First-principles data

At the r²SCAN+U level, RaLaCuO2(BO3) in P4bm shows a formation energy per atom of -2.8 eV per atom.